formula & symmetry & system & method & remark & result \\
\hline
amorphous In-Zn oxide (In:Zn = 2:1) & - & In atom (with a share of the trapped electrons; neighbours O at 2.11, 2.17, 2.20, 2.27 and 2.34 Å; nearest metal In at 2.87 Å; 2.09 Å from the defect) at an O vacancy (charge 0; the missing O was bonded to 3 In; nearest metals In at 1.7 Å, In at 2.1 Å, In at 3.4 Å, In at 3.6 Å and In at 3.8 Å) & r²SCAN & such values missed their lab check, which had only other elements; a learned potential made the glass; it may ionize in a larger cell & C_Q(¹¹⁵In) 150 MHz; electric field gradient asymmetry parameter 0.20 \\
Si3≡Si• dangling bond near the Al$_2$O$_3$/Si(001) interface & - & 0.5 Å into the Si from interface 2, the lower (001) face of Si against Al2O3, total charge 0, reaction: among the atoms of Si-Cl + H2O, a step that breaks Si-Cl, Al-O and O-H and forms Si-O, Al-Cl and O-H & RPBE + transition-state theory with a kT/h prefactor & one path at one site in one model; a more direct path may be much lower; not checked against measurements & log₁₀ of the forward reaction rate (s⁻¹) including zero-point energy at 125 °C 6.9; log₁₀ of the forward reaction rate (s⁻¹) including zero-point energy at 400 °C 9.6 \\
a-SiO$_2$-coated a-InGaZnO$_4$ (model structure 2) & - & added C atom (bonded to 3 O at 1.24 to 1.31 Å; 4.7 Å into the amorphous InGaZnO4 from the interface) at C on O's site with added F (charge +5; 4.4 Å into the amorphous InGaZnO4 from the interface) in a stack & HSE06 ΔSCF & atoms' shifts narrowly missed their lab check; one small model of the interface; includes a wider rearrangement of the stack; an unsure alignment; atoms move off their sites & C 1s core-level binding energy referenced to the a-InGaZnO$_4$ VBM (calibrated against one experimental line) 288.73 eV \\
hydroxylated wurtzite ZnO(0001), with 5.6 bridging OH per nm² & - & C atom (in C4H10Al; bonded to 2 H, C and Al; C-C 1.54 Å, C-Al 1.97 Å) of reacted AlEt3 (split into C4H10Al (on O) and C2H5 (on Zn)), coverage 0.92 per nm² & PBEsol ΔSCF on r2SCAN+rVV10 geometries & not checked against measurements; the slab has an unscreened polarization field; other products may be lower & C 1s binding energy minus that of C with bonds to 2 H, C and Al in triethylaluminium vapour -2.59 eV \\
bare Si(100), with buckled dimers (p(2×2)) & - & reaction AlMe2Cl → AlMeCl* + Me* (dissociative adsorption), 1.18 nm² cell & r2SCAN+rVV10 & - & ΔE$_{ZPE}$ for reactant adsorption before reaction 0.03 eV; zero-point correction to the reaction energy from the separated reactants to the product 0.07 eV \\
interstitial N at the Σ5 (310)[001] symmetric tilt grain boundary in fcc Cu & - & one N atom per 0.20 nm² of boundary, pulled along its normal at 0 K with the lateral lattice held, 40-site bicrystal 3.6 Å across at its narrowest with boundaries 12 Å apart, strain counted from the clean bicrystal's length, tension positive & PBEsol & - & tensile stress at 15.75% strain 14.4 GPa; tensile stress at 16.5% strain 13.8 GPa \\
CNH$_2$* → CNH* + H* over the clean Al-terminated D023-ZrAl$_3$(110) surface & - & - & rev-vdW-DF2 & this method missed its lab check & activation energy (E$_a$) relative to the adsorbed reactant state 1.10 eV \\
zinc blende Zn$_{0.67}$Mg$_{0.33}$O doped with 4.17% Sr on the cation sites & - & stress-free, one quasi-random Zn30Mg16Sr2O48 cell & PBEsol & not checked against measurements & a-axis lattice constant 4.589 Å \\
Er:ZrO$_2$ in the antipolar Pbca phase, 6.25 cation% Er, with compensating V_O on 1.56% of O sites & - & clamped to the polar phase's (001) plane at 0% biaxial strain, in its own lowest orientation, one quasi-random Zr30Er2O63 cell & LDA & not checked against measurements & shortest lattice parameter of the pseudocubic cell 5.011 Å; intermediate edge length of the pseudocubic cell 5.030 Å; largest pseudocubic lattice parameter 5.219 Å \\
pristine GaN(10$\bar{1}$0) & - & band of the rock of CH3 bonded to Si (mixed with the antisymmetric Si-C stretch of CH3 bonded to Si; the 2nd highest in wavenumber of 3 such; one mode per cell) at the reacting site after the step SiMe3(NMe2) → SiMe3* + NMe2*, 1.0 nm² cell & PBEsol & not checked against measurements; the product may have lower forms & I$_{IR}$ per cell (E ⊥ surface) 0.0 km/mol \\
(0001) surface of β-Si$_3$N$_4$ bearing 6.0 NH$_2$ and 6.0 NH per square nanometer & - & band of the Si-N stretch of NH2 bonded to Si (mixed with the bend of NH bonded to two Si; motion of the slab's own bonds; 2 modes per cell) at the reacting site after the step N-HfCl3* + NH3 → N-HfCl2(NH2)* + HCl (earlier: HfCl4 binds at N-H and loses Cl as HCl), 1.5 nm² cell & PBEsol & such values missed their lab check in r2SCAN+rVV10; the product may have lower forms & intensity-weighted band center in the harmonic approximation 832 cm⁻¹ \\
bare bixbyite Sc$_2$O$_3$(111) surface & - & reaction Sc* + BCl3(g) → [1 B in Sc's place]* + ScCl3(g) at a top Sc atom (originally bonded to 5 O), 1.67 nm² cell & rev-vdW-DF2//r2SCAN+rVV10 & not checked against measurements & conversion reaction energy 1.31 eV \\
polar orthorhombic hafnium dioxide & Pca2$_1$ & H$_\text{i}$–La$_\text{Hf}$ center, charge -1, spin 1/2, about C1 symmetry, nucleus: La with 8 O at 2.26 to 3.02 Å and 1 H at 2.34 Å, part of the defect, 2.34 Å from the atom with the most spin & HSE06 & this charge is never the stable one; the electron may be partly the host's own; the isotropic part lacks core polarization & smallest-magnitude principal value of the ¹³⁹La hyperfine tensor -0.45 MHz; intermediate-magnitude principal value of the HFC tensor A(¹³⁹La) -12.5 MHz; ¹³⁹La A-tensor principal component (largest in magnitude) -13.1 MHz \\
an extra Ga atom in amorphous Ta3N5 & - & Fermi level at mid-gap & DD-PBE0 on r2SCAN geometries & not checked against measurements; a learned potential made the glass & minimum-energy charge state q 3 e \\
zircon-type hafnium(IV) silicate & - & P$_\text{Si}$–La$_\text{Hf}$ center, in its lowest form at each charge & HSEsol & not checked against measurements & minimum principal component of the elastic dipole tensor for q = 0 (positive = expansive) 19.2 eV; intermediate eigenvalue of the elastic dipole tensor in charge state 0 (positive for lattice expansion) 24.3 eV; highest principal component of the elastic dipole tensor, P$_{max}$ (charge state 0, positive for expansion of the host) 24.5 eV \\
near-interfacial V_O defect with one N atom added, a-HfO$_2$ on a-InGa$_3$Zn$_2$O$_8$ & - & 1.4 Å into the amorphous InGa3Zn2O8 from interface 1 & r²SCAN & one site in one model; a metastable level in HSE06; the glass itself may hold the carrier; includes a wider rearrangement of the stack; an unsure charge correction; the same calculation in HSE06 missed its lab check & ε(+2/+1) − E$_{VBM}$, a-InGa$_3$Zn$_2$O$_8$ 1.35 eV \\
aqueous cleavage of the Si-O bond of Si(OH)2-O in the ring Si(OH)2O(SiH2O)4 (a cluster model of SiO2) by HF with H3PO4 & - & 3 further explicit waters, etchant at 1 mol/L, its parts already together, associative path & LC-ωPBE-D3(BJ)/SMD//B3LYP-D4 & this method missed its lab check & Gibbs free energy barrier at 25 °C (largest rise from the reactants or any preceding minimum) 44.6 kJ mol⁻¹; log10 of the per-bond transition state theory rate in s⁻¹ at 25 °C with 1 M preformed etchant complex 5.0 \\
antiferrodistortive strontium titanium oxide & - & H$_\text{i}$–Al$_\text{Ti}$ center, charge +1, spin 1/2, about C1 symmetry, nucleus: Sr with 1 H at 2.44 Å and 11 O at 2.54 to 2.87 Å, 2.85 Å from the atom with the most spin & r2SCAN on HSE06 geometries & some of the distortion may be the host's own; the sign means little, as η is near 1 & C$_Q$(⁸⁷Sr) 13.5 MHz \\
gas-phase protolysis PtH(CH3)(cod) + H2 → PtH2(cod) + CH4 & - & cod: 1,5-cyclooctadiene & PBE0-D3(BJ)//ωB97X-D3(BJ) & the same calculation in ωB97M-V missed its lab check on activation energies & TS enthalpy at 298 K relative to separated reactants (singlet pathway, step 2 of 2) 93.0 kJ mol⁻¹ \\
α-cristobalite SiO$_2$(101) slab with 4.9 single Si–OH groups per square nanometer of surface & - & reaction O-SiH2(OH)* + H2O → O-SiH(OH)2* + H2 (co-reactant's ligand exchange; following O-H* + SiH2(NEt2)2 → O-SiH2(NEt2)* + HNEt2 and then O-SiH2(NEt2)* + H2O → O-SiH2(OH)* + HNEt2; the grafted Si is bonded to one O of the surface), 1.63 nm² cell & transition-state theory on HSE06-D3(BJ)//r2SCAN+rVV10 with a CCSD(T) cluster correction & r2SCAN+rVV10 missed its lab check on barriers; a higher saddle may lie on the way & log10 of the pseudo-first-order rate constant (s⁻¹) for reaction of a free site with the gas at 1 Torr and 100 °C -12.8; log10 of the pseudo-first-order rate constant (s⁻¹) for reaction of a free site with the gas at 1 Torr and 200 °C -10.1; log10 of the pseudo-first-order rate constant (s⁻¹) for reaction of a free site with the gas at 1 Torr and 300 °C -8.3; log10 of the pseudo-first-order rate constant (s⁻¹) for reaction of a free site with the gas at 1 Torr and 400 °C -7.0; log10 of the rate constant (s⁻¹) for reaction from the adsorbed state at 100 °C -11.2; log10 of the rate constant (s⁻¹) for reaction from the adsorbed state at 200 °C -6.5 \\
Ni at the Σ11 (113)[1$\bar{1}$0] STGB in bcc Mo & - & most stable interstitial site, one solute atom per 0.99 nm² & r²SCAN & this method missed its lab check & segregation energy relative to a substitutional site in bulk Mo (negative = favorable segregation) -1.16 eV \\
zirconium & P6$_3$/mmc & vacancy-mediated Ga diffusion, on Zr's site, paired with a vacancy of Zr & RPBE on r2SCAN geometries & not checked against measurements & migration barrier within the (001) plane 0.81 eV; E$_m$ (3D), upper bound 0.91 eV; energy of the highest solute–vacancy exchange transition state above the lowest-energy solute–vacancy pair 0.81 eV; solute–vacancy binding enthalpy at 0 K (positive when the pair is bound) 0.03 eV \\
amorphous In-Ga-Zn-O (In:Ga:Zn = 1:2:1) & - & O atom (bonded to 1 In, 2 Ga and 1 Zn; 3.00 Å from the defect) at an O vacancy holding one H (charge -1; as H on metal; the missing O was bonded to 2 Ga and 1 Zn; nearest metals Ga at 1.4 Å, Ga at 2.1 Å, Zn at 2.6 Å, Ga at 2.9 Å and Ga at 3.1 Å) & HSE06 on r2SCAN geometries & such values missed their lab check; a learned potential made the glass; it may ionize in a larger cell; metals trap two of the electrons, and in HSE06 such forms are almost never as stable as charge +1 & ¹⁷O quadrupolar coupling constant C_Q 2.37 MHz \\
non-crystalline In-Ga oxide of metal composition In:Ga = 3:1 & - & O atom (bonded to 3 In and 1 Ga; to 2 In and 1 Ga without the defect; 2.56 Å from the defect) at an O vacancy holding one H (charge +1; as H on metal; the missing O was bonded to 3 In and 1 Ga; nearest metals Ga at 2.0 Å, In at 2.1 Å, In at 2.2 Å, In at 2.4 Å and In at 3.6 Å) & HSE06 on r2SCAN geometries & such values missed their lab check; a learned potential made the glass & ¹⁷O quadrupolar coupling constant C_Q 2.96 MHz \\
gaseous MoOClI3 & - & - & ωB97X-D3(BJ) & - & dipole moment μ 0.55 D \\
gas-phase ligand exchange PtH(MeCp)(CH3)2 + SiH4 → PtH2(MeCp)(CH3) + SiH3CH3 & - & - & r2SCAN-D4//ωB97X-D3(BJ) & not checked against measurements & enthalpy change of the reaction at 298 K -61.4 kJ mol⁻¹ \\
pristine Co(0001) & - & Cl atom (bonded to 3 Co of the surface) of the adsorbed product of the step WCl5 → WCl4* + Cl*, coverage 1.19 per nm² & r2SCAN ΔSCF on r2SCAN+rVV10 geometries & its lab check passed, but had no case like this; the program warned about the relaxation's electronic state; the product may have lower forms & Cl 2p3/2 core-level binding energy relative to E$_F$ (calibrated against one experimental peak) 198.57 eV \\
cubic indium sesquioxide & - & point defect Ag$_\text{In}$, on the In site with 6 O neighbours at a mean 2.19 Å, net spin 1 μB at charge +1 and 0 μB at charge 0, in a metastable form at charge +1 & DD-r2SCAN & such values missed their lab check & PL band width W(0 K) for electron capture by the +1 state 0.47 eV \\
transfer of one hydrogen atom from NH$_3$* to the surface, leaving NH$_2$*, on Ir(111) initially covered with 1.9 Cp rings/nm² & - & 1.61 nm² cell & optB88-vdW//rev-vdW-DF2 & not checked against measurements; the layer rearranges into a lower form than its reference; the layer has a lower arrangement that the search missed & reaction energy for separately adsorbed reactants and products 0.26 eV \\
TaN(001)–amorphous Al$_2$O$_3$–TaN(001) junction with O added at an areal density of 4.8 nm⁻² & - & O atom (bonded to 1 Ta at 1.86 Å and 1 Al at 1.91 Å with an angle of 109°; bonded to the added Ta; 4.1 Å into the amorphous Al2O3 from the electrode's outer plane) at Ta on Al's site (2.4 Å into the amorphous Al2O3 from the electrode's outer plane) in a stack & PBEsol ΔSCF on r2SCAN geometries & atoms' shifts narrowly missed their lab check; one small model of the interface; the stack has a lower, rebuilt form; the shift's zero is unsure by a few tenths of an eV & O 1s CLS vs. the mean BE 3–5.5 Å from the metal in defect-free a-Al$_2$O$_3$ -0.98 eV; initial-state contribution to the O 1s core-level shift relative to the average line 3 to 5.5 Å from the metal in defect-free amorphous Al$_2$O$_3$ 0.24 eV; final-state contribution to the O 1s core-level shift relative to the average line 3 to 5.5 Å from the metal in defect-free amorphous Al$_2$O$_3$ -1.22 eV \\
amorphous Si$_{40}$O$_{70}$ cell representing SiOₓ at x = 1.75 & - & one NH3 molecule, at one cell's bottleneck, in a ring of 8 Si and 7 O atoms, centred 2.39 Å from the nearest atom of the undisturbed glass, closest contact H to O 1.98 Å & PBE0-D3(BJ) on r2SCAN+rVV10 geometries & not checked against measurements; the glass is a bond-switching model & activation energy for permeation, from the gas phase to the top of the easiest path through the glass 0.26 eV; diffusion barrier (highest point on the lowest-barrier path through the glass, relative to the lowest-energy site) 0.89 eV \\
pristine Ta(110) & - & Ti atom (in Cl2Ti; bonded to 2 Cl, and to 3 Ta of the surface) of the adsorbed product of the step TiCl3* → TiCl2* + Cl* (earlier: TiCl4 dissociates at its bond to Cl), coverage 0.81 per nm² & PBEsol ΔSCF on r2SCAN+rVV10 geometries & its lab check passed, but had no case like this; may be in another magnetic state; its calibration, in a metal, may not carry over; the product may have lower forms; less sure for a transition metal in a compound & Ti 2p3/2 core-level binding energy relative to E$_F$ (calibrated against one experimental peak) 453.44 eV \\